Computed values

RbCaCO3F (#187), (11-20) surface, 10.2 Å film by PBEsol => ionization potential 5.58 eV
Be6SeS5 (#157) by HSE06+D3 => volume 16.2 Å³ per atom